First-principles data

crystal	space group	case	functional	substitution energy [eV]
trigonal Mo2NbZrS8	P3m1	Sb replacing Mo (SbMo) (site 2 of 2), 1/6 substitution	PBE+D3(BJ)	3.94
AlB2-type YB2	P6/mmm	Zr substituting for Y, 1 in 8	r2SCAN meta-GGA	-1.02